DFT results

With r²SCAN, we obtain for a (010)-oriented surface of Cd1 Pb1 Pd1 Pt1 [Cmcm] a workfunction of 4.1 eV.

With r²SCAN, we obtain for C8 Os1 W7 [P6̄m2] a bulk elastic modulus of 408 GPa.

Calculations on Y3BO6 [Pnma] with r²SCAN yield a shear elastic modulus of 60 GPa and a Young's modulus (Y) of 158 GPa.

With r²SCAN, we obtain for CuGePS [Pca21] a calculated bandgap energy of 0.7 eV.